Simulation summary

Compound  Case  Functional  Remark  Reaction energy of the ligand's uptake [eV]
F-covered amorphous Al2O3 (7.2 F atoms/nm²)  reaction AlCl* + F* + HCl(g) → AlCl2* + HF(g) at a top Al atom (originally bonded to 2 O and 2 F), lateral cell area of 1.11 nm²  ωB97M-V//r2SCAN+rVV10  not checked against measurements; a state may be metastable; one patch of a glass that a learned potential made; the surface is metastable, as it has a lower form  0.36
five-coordinate site of α-AlF3(01-12)  reaction Al(NMe2)2* + F* + Ga(NMe2)3(g) → Al(NMe2)3* + GaF(NMe2)2(g) at a top Al atom (originally bonded to 5 F), lateral cell area of 1.92 nm²  HSE06-D3(BJ)//r2SCAN+rVV10  not checked against measurements; a state may be metastable  0.58